Compound	Space group	Case	Theory	Result
B1 N2 Sb1	No. 164	-	HSE06@PBE	theoretical maximum bandgap in the neighbourhood of the Fermi energy 2.462 eV; theoretical energy of the lowest unoccupied state relative to the highest occupied state 2.462 eV
intermetallic NiAl7	No. 2	neutral antisite Al on the Ni sublattice (Al_Ni), 32-atom cell, Ni-rich	MACE-MPA-0 (machine-learned potential)	defect formation energy 0.97 eV
Al1 B1 P2	No. 115	-	GGA-PBE	volume 16.0 Å³/atom
Sc2InAlN4	R-3m	neutral N vacancy (next to 3 In and 3 Sc), 32-atom cell	GGA-PBEsol	mean radial displacement of the defect's first coordination shell (positive outward) 0.019 Å; largest displacement of a host atom 0.069 Å